{"formula": "protonolysis channel of the gas-phase MoF5 + HN(CH3)2 reaction leading to Mo(N(CH3)2)F4 + HF", "xc": "transition-state theory with Eckart tunneling on ωB97M-V//ωB97X-D3(BJ)", "remark": "this method missed its lab check on rates; overstated, as the saddle lies below the reactants", "log10 k at 100 °C (high-pressure limit, k in cm³ molecule⁻¹ s⁻¹)": -13.6, "log10 k at 200 °C (high-pressure limit, k in cm³ molecule⁻¹ s⁻¹)": -13.9, "log10 k at 300 °C (high-pressure limit, k in cm³ molecule⁻¹ s⁻¹)": -14.0, "log10 k at 400 °C (high-pressure limit, k in cm³ molecule⁻¹ s⁻¹)": -14.1}